Task: estimate the HSE06 hybrid DFT result for a (100)-oriented URh2Ge2 surface in P4/nmm (6.2 Å thin film) (remark: not the ground state).
Answer: magnetization M 0.6 μ_B/atom

Q: What does r2SCAN meta-GGA give for P incorporated on the O sublattice (PO) (4-fold site) in SrSnO3 in Imma (doped with 2.78% phosphorus)?
A: The net spin magnetic moment per cell is 1 Bohr magnetons and the maximum site-projected spin moment is 0.482 Bohr magnetons.

Q: What does GW (G0W0 from r2SCAN) give for P substituting for O (site 2 of 3) in CsLi2H3O3 in P21/m (8.33% P)?
A: The calculated HOMO-LUMO gap is 3.158 eV.

Task: estimate the PET-OMAD-S (machine-learned potential) result for Cu4Zn2Ge2S4Te3Se in P1.
Answer: E_f -0.3 eV/atom

Q: What does r2SCAN+D3(BJ)-ATM give for Be incorporated on the Al sublattice (BeAl) (next to 4 As) in InAl3As3Sb in Pm (sublattice concentration 1/12)?
A: The calculated maximum gap around the Fermi energy is 1.174 eV and the calculated HOMO-LUMO gap is 0.000 eV.

Q: What does DFT-LDA give for VB2F8 in C2/m?
A: The maximum site-projected spin moment is 2.677 Bohr magnetons.

Q: What does r2SCAN+rVV10+SOC give for neutral antisite Ga on the Pd sublattice (GaPd) (13-fold site) in Pd4GaAl3 in R3 (32-site supercell, all Δμ = 0 relative to the elemental phases) (remark: doubtful: it includes the strain energy of another functional's geometry)?
A: The E_f is 1.5 eV.

Task: estimate the r2SCAN meta-GGA result for a (100)-oriented La2OSe2 surface in Cmc21 (8.3 Å thin film).
Answer: IP 4.7 eV